Simulation summary

compound & case & functional & remark & polymorph energy of the bulk from which the slab was cut, measured from the monoclinic (P21/c) bulk [meV per cation] \\
\hline
unsupported (110) nanosheet comprising 3 cationic layers of m-Hf₀.₅Zr₀.₅O₂ (P21/c) & Hf and Zr alternating from plane to plane, clean and uncapped & PBEsol on r2SCAN+rVV10 geometries & not checked against measurements & 0.1 \\
substrate-free film comprising 5 (111) cation planes of the cubic ZrO₂ crystal (P4̄3m) & 2 × (O → 2 F) per face per cell, cell area 45 Å² & LDA on r2SCAN+rVV10 geometries & not checked against measurements & 65.1 \\